Simulation summary

vdW-DF-cx run on S2Se4WZr2 in P3m1 finished: density of states within about 0.2 eV of the Fermi level = 0.257 states/eV per atom